Simulation summary

We ran DFT (r2SCAN) on V2Co9Al (space group P4/mmm) and found that its states at the Fermi level per eV per atom of its element (V 3d) is 0.36, its states at the Fermi level per eV per atom of its element (Co 3d) is 0.98 and its states at the Fermi level per eV per atom of its element (Al 3p) is 0.20.
When Ni6CuZn2 (space group C2/m) is calculated with DFT (r2SCAN), the states at the Fermi level per eV per atom of its element (Ni 3d) is 0.89, the states at the Fermi level per eV per atom of its element (Cu 3d) is 0.21 and the states at the Fermi level per eV per atom of its element (Zn 3d) is 0.013.
We ran DFT (r2SCAN) on tetragonal Au2ScY (space group P4/mmm, no. 123) and found that its states at the Fermi level per eV per atom of its element (Y 4d) is 0.72, its states at the Fermi level per eV per atom of its element (Sc 3d) is 0.77 and its states at the Fermi level per eV per atom of its element (Au 5d) is 0.078.
When orthorhombic Zn2Cu5Rh (space group Pbam, no. 55) is calculated with DFT (r2SCAN), the states at the Fermi level per eV per atom of its element (Rh 4d) is 0.49, the states at the Fermi level per eV per atom of its element (Cu 3d) is 0.096 and the states at the Fermi level per eV per atom of its element (Zn 3d) is 0.008.
When rhombohedral Zn16CoSc2 (space group R3m, no. 160) is calculated with DFT (r2SCAN), the states at the Fermi level per eV per atom of its element (Sc 3d) is 1.05, the states at the Fermi level per eV per atom of its element (Co 3d) is 0.71 and the states at the Fermi level per eV per atom of its element (Zn 3d) is 0.008.
We ran DFT (r2SCAN) on tetragonal AlZn3Ag4La2 (space group P-4m2, no. 115) and found that its states at the Fermi level per eV per atom of its element (La 5d) is 1.55, its states at the Fermi level per eV per atom of its element (La 4f) is 0.13, its states at the Fermi level per eV per atom of its element (Ag 4d) is 0.054, its states at the Fermi level per eV per atom of its element (Zn 3d) is 0.011 and its states at the Fermi level per eV per atom of its element (Al 3p) is 0.82.
We ran r2SCAN+rVV10 on orthorhombic CsAgCmSe3 (space group Cmcm, no. 63) and found that its states at the Fermi level per eV per atom of its element (Ag 4d) is 0.40, its states at the Fermi level per eV per atom of its element (Cm 6d) is 0.097, its states at the Fermi level per eV per atom of its element (Cm 5f) is 0.18 and its states at the Fermi level per eV per atom of its element (Se 4p) is 0.87.
We ran DFT (r2SCAN) on tetragonal GaTa4P (space group P4/mcc, no. 124) and found that its states at the Fermi level per eV per atom of its element (Ta 5d) is 0.61, its states at the Fermi level per eV per atom of its element (Ga 4s) is 0.006, its states at the Fermi level per eV per atom of its element (Ga 4p) is 0.080 and its states at the Fermi level per eV per atom of its element (P 3p) is 0.045.
When monoclinic VCe2Na3Se6 (space group C2/m, no. 12) is calculated with r2SCAN+rVV10, the states at the Fermi level per eV per atom of its element (Ce 5d) is 0.032, the states at the Fermi level per eV per atom of its element (Ce 4f) is 4.93, the states at the Fermi level per eV per atom of its element (V 3d) is 2.54 and the states at the Fermi level per eV per atom of its element (Se 4p) is 0.060.
We ran DFT (r2SCAN) on Ru2PdAl3 (space group Cmmm) and found that its states at the Fermi level per eV per atom of its element (Ru 4d) is 0.33, its states at the Fermi level per eV per atom of its element (Pd 4d) is 0.068 and its states at the Fermi level per eV per atom of its element (Al 3p) is 0.10.
We ran DFT (r2SCAN) on Cr2Pd6Cu (space group Fmmm) and found that its states at the Fermi level per eV per atom of its element (Cr 3d) is 1.15, its states at the Fermi level per eV per atom of its element (Pd 4d) is 0.59 and its states at the Fermi level per eV per atom of its element (Cu 3d) is 0.22.
We ran DFT (r2SCAN) on monoclinic CuPd6Ba2Sb (space group C2/m, no. 12) and found that its states at the Fermi level per eV per atom of its element (Ba 5d) is 0.17, its states at the Fermi level per eV per atom of its element (Pd 4d) is 0.21, its states at the Fermi level per eV per atom of its element (Cu 3d) is 0.14, its states at the Fermi level per eV per atom of its element (Sb 5s) is 0.033 and its states at the Fermi level per eV per atom of its element (Sb 5p) is 0.65.
We ran DFT (r2SCAN) on orthorhombic ordered Ta0.5Nb0.5Au (space group Cmm2, no. 35) and found that its states at the Fermi level per eV per atom of its element (Ta 5d) is 0.79, its states at the Fermi level per eV per atom of its element (Nb 4d) is 0.89 and its states at the Fermi level per eV per atom of its element (Au 5d) is 0.12.
We ran DFT (r2SCAN) on Mg3Ag6Ga2 (space group C2/m) and found that its states at the Fermi level per eV per atom of its element (Ag 4d) is 0.036, its states at the Fermi level per eV per atom of its element (Ga 4s) is 0.064 and its states at the Fermi level per eV per atom of its element (Ga 4p) is 0.45.
When orthorhombic ordered TaW0.5Mo1.5 (space group Cmmm, no. 65) is calculated with DFT (r2SCAN), the states at the Fermi level per eV per atom of its element (Ta 5d) is 0.29, the states at the Fermi level per eV per atom of its element (W 5d) is 0.24 and the states at the Fermi level per eV per atom of its element (Mo 4d) is 0.46.
We ran r2SCAN+rVV10 on monoclinic BiAuSb2 (space group C2/m, no. 12) and found that its states at the Fermi level per eV per atom of its element (Au 5d) is 0.11, its states at the Fermi level per eV per atom of its element (Bi 6s) is 0.019, its states at the Fermi level per eV per atom of its element (Bi 6p) is 0.77, its states at the Fermi level per eV per atom of its element (Sb 5s) is 0.042 and its states at the Fermi level per eV per atom of its element (Sb 5p) is 0.24.
We ran DFT (r2SCAN) on tetragonal PtSmSi (space group I41md, no. 109) and found that its states at the Fermi level per eV per atom of its element (Sm 5d) is 0.76, its states at the Fermi level per eV per atom of its element (Pt 5d) is 0.28 and its states at the Fermi level per eV per atom of its element (Si 3p) is 0.58.
We ran DFT (r2SCAN) on cubic InV6Si (space group Pm-3, no. 200) and found that its states at the Fermi level per eV per atom of its element (V 3d) is 1.55, its states at the Fermi level per eV per atom of its element (In 5s) is 0.024, its states at the Fermi level per eV per atom of its element (In 5p) is 0.35 and its states at the Fermi level per eV per atom of its element (Si 3p) is 0.19.
When tetragonal IrTaHf2 (space group P4/mmm, no. 123) is calculated with DFT (r2SCAN), the states at the Fermi level per eV per atom of its element (Hf 5d) is 0.63, the states at the Fermi level per eV per atom of its element (Ta 5d) is 0.83 and the states at the Fermi level per eV per atom of its element (Ir 5d) is 0.49.
When hexagonal Pt2PTe2 (space group P63/mmc, no. 194) is calculated with r2SCAN+rVV10, the states at the Fermi level per eV per atom of its element (P 3p) is 0.32, the states at the Fermi level per eV per atom of its element (Pt 5d) is 0.40, the states at the Fermi level per eV per atom of its element (Te 5s) is 0.026 and the states at the Fermi level per eV per atom of its element (Te 5p) is 0.58.
When orthorhombic IrY3Si2 (space group Pnma, no. 62) is calculated with DFT (r2SCAN), the states at the Fermi level per eV per atom of its element (Y 4d) is 0.52, the states at the Fermi level per eV per atom of its element (Ir 5d) is 0.40 and the states at the Fermi level per eV per atom of its element (Si 3p) is 0.33.
When La2MnPd3As4 (space group P-4m2) is calculated with DFT (r2SCAN), the states at the Fermi level per eV per atom of its element (La 5d) is 0.30, the states at the Fermi level per eV per atom of its element (La 4f) is 0.084, the states at the Fermi level per eV per atom of its element (Mn 3d) is 0.39, the states at the Fermi level per eV per atom of its element (Pd 4d) is 0.31, the states at the Fermi level per eV per atom of its element (As 4s) is 0.040 and the states at the Fermi level per eV per atom of its element (As 4p) is 0.31.
When monoclinic Ga4Cu2Hf3 (space group C2/m, no. 12) is calculated with DFT (r2SCAN), the states at the Fermi level per eV per atom of its element (Hf 5d) is 0.72, the states at the Fermi level per eV per atom of its element (Cu 3d) is 0.13, the states at the Fermi level per eV per atom of its element (Ga 4s) is 0.009 and the states at the Fermi level per eV per atom of its element (Ga 4p) is 0.18.
We ran DFT (r2SCAN) on tetragonal SnNi2Ho2 (space group P4/mbm, no. 127) and found that its states at the Fermi level per eV per atom of its element (Ho 5d) is 0.57, its states at the Fermi level per eV per atom of its element (Ni 3d) is 0.37, its states at the Fermi level per eV per atom of its element (Sn 5s) is 0.027 and its states at the Fermi level per eV per atom of its element (Sn 5p) is 0.37.
When tetragonal CuTi2Zr (space group P4/mmm, no. 123) is calculated with DFT (r2SCAN), the states at the Fermi level per eV per atom of its element (Zr 4d) is 0.33, the states at the Fermi level per eV per atom of its element (Ti 3d) is 1.16 and the states at the Fermi level per eV per atom of its element (Cu 3d) is 0.12.
We ran DFT (r2SCAN) on tetragonal Ir4SrGe6 (space group I-42m, no. 121) and found that its states at the Fermi level per eV per atom of its element (Sr 4d) is 0.10, its states at the Fermi level per eV per atom of its element (Ir 5d) is 0.15, its states at the Fermi level per eV per atom of its element (Ge 4s) is 0.016 and its states at the Fermi level per eV per atom of its element (Ge 4p) is 0.15.
We ran DFT (r2SCAN) on hexagonal Sn3Pt2Y3 (space group P-62m, no. 189) and found that its states at the Fermi level per eV per atom of its element (Y 4d) is 0.44, its states at the Fermi level per eV per atom of its element (Pt 5d) is 0.14, its states at the Fermi level per eV per atom of its element (Sn 5s) is 0.053 and its states at the Fermi level per eV per atom of its element (Sn 5p) is 0.34.
We ran DFT (r2SCAN) on monoclinic Mn9Nb2Y (space group C2/m, no. 12) and found that its states at the Fermi level per eV per atom of its element (Y 4d) is 0.46, its states at the Fermi level per eV per atom of its element (Nb 4d) is 0.63 and its states at the Fermi level per eV per atom of its element (Mn 3d) is 0.34.
We ran DFT (r2SCAN) on rhombohedral InPt6La2B (space group R-3m, no. 166) and found that its states at the Fermi level per eV per atom of its element (La 5d) is 0.31, its states at the Fermi level per eV per atom of its element (La 4f) is 0.026, its states at the Fermi level per eV per atom of its element (Pt 5d) is 0.11, its states at the Fermi level per eV per atom of its element (In 5s) is 0.028, its states at the Fermi level per eV per atom of its element (In 5p) is 0.21 and its states at the Fermi level per eV per atom of its element (B 2p) is 0.11.
When rhombohedral Pt3Ca2Sb (space group R-3m, no. 166) is calculated with DFT (r2SCAN), the states at the Fermi level per eV per atom of its element (Ca 3d) is 0.24, the states at the Fermi level per eV per atom of its element (Pt 5d) is 0.21, the states at the Fermi level per eV per atom of its element (Sb 5s) is 0.052 and the states at the Fermi level per eV per atom of its element (Sb 5p) is 0.26.
When GdCo2B2C (space group I4/mmm) is calculated with DFT (r2SCAN), the states at the Fermi level per eV per atom of its element (Gd 5d) is 0.19, the states at the Fermi level per eV per atom of its element (Gd 4f) is 0.020, the states at the Fermi level per eV per atom of its element (Co 3d) is 0.82, the states at the Fermi level per eV per atom of its element (B 2p) is 0.080 and the states at the Fermi level per eV per atom of its element (C 2p) is 0.11.
When Y6Pd2C (space group P21/c) is calculated with DFT (r2SCAN), the states at the Fermi level per eV per atom of its element (Y 4d) is 1.16, the states at the Fermi level per eV per atom of its element (Pd 4d) is 0.15 and the states at the Fermi level per eV per atom of its element (C 2p) is 0.16.